Calculated properties

Calculations on the point defect O_N in hexagonal HfNb₃C₂N₂ [P6̄m2, no. 187] (1 in 8) with DFT-r2SCAN yield a ΔE_sub of -1.63 eV.
Calculations on alpha-magnesium sulphate with DFT-r2SCAN yield a formation energy from the elements of -2.15 eV/atom. When it is measured, the formation enthalpy is -1284.9 kJ/mol (298 K).
Calculations on tetragonal Cs₂SnBrCl₅(100) surface [I4mm, no. 107] (3.7 Å film) with DFT-PBEsol yield a surface energy of 0.11 J/m².
With PBE0@PBE, we obtain for a (110) surface slab of boron nitride (about 8 Å thick) a computed E_g of 4.60 eV.
With rVV10, we obtain for the point defect Cd_Sb (site 3 of 4) in triclinic Ge₂Sb₄SeTe₇ [P1, no. 1] (1 in 8) a ΔE_sub of -0.20 eV.
Calculations on Cu2InAlO4 [P-3m1] with PBEsol+U (remark: doubtful) yield a m_h* (harmonic average over directions) of 2.381 m₀.
Calculations on rhombohedral TiBiSc₂O₆ [R3, no. 146] with DFT-PBE (remark: doubtful: it includes the strain energy of another functional's geometry) yield a formation energy from the elements of -2.68 eV/atom.
With DFT-r2SCAN, we obtain for the neutral point defect V_Si (site 2 of 4) in monoclinic ZrTi₃Si₄ [Pm, no. 6] (32-atom cell) an electronic DOS in a window of about ±0.4 eV centered on the Fermi energy of 0.511 states/eV per atom.
Calculations on the point defect Sn_Al (site 1 of 3) in orthorhombic GaAl₃P₄ [Pmn2₁, no. 31] (16.7% Sn) with PBEsol+D3 yield a computed widest DOS gap near the Fermi level E_F of 1.021 eV and a computed HOMO-LUMO energy gap ΔE_HL of 0.000 eV.
With rev-vdW-DF2, we obtain for the point defect Br_Cl (3-fold site) in PbCl2-type tin(II) chloride (1 in 16) a computed widest DOS gap near the Fermi level E_F of 2.994 eV and a computed HOMO-LUMO energy gap ΔE_HL of 2.994 eV. As measured, undoped SnCl2 (Pnma) has a band gap of 3.9 eV.
With DFT-r2SCAN, we obtain for Sn2BiSb3Te8 [Pm] an average volume per atom of 33.0 Å³/atom.
Calculations on tetragonal Cd₂SSe(110) surface [P4/mmm, no. 123] (11.0 Å film) with PET-OMAD-S (machine-learned potential) yield a surface energy of 0.28 J/m².